Br in place of one Mo atom 1.2 Å below the Si-terminated hexagonal MoSi2(10-11) surface, Br relaxes off the site by rev-vdW-DF2 (remark: this method missed its lab check on pure metals; metastable, as the impurity lies lower away from the site; reference state: a host atom moved far off its site) -> segregation energy (from the like site 4.6 Å deep, negative if this site is favored) -4.70 eV
Ni in place of one Al atom in the top plane of the Al-terminated NiAl(100) surface by RPBE on rescaled rev-vdW-DF2 geometries (remark: the same calculation in rev-vdW-DF2 missed its lab check on pure metals) -> segregation energy (from the like site 5.7 Å deep, negative if this site is favored) -0.92 eV